DFT results

Compound & Space group & Theory & Volume [Å³/atom] \\
\hline
Fe$_2$Sb & P4/nmm & DFT (PBEsol) & 15.1 \\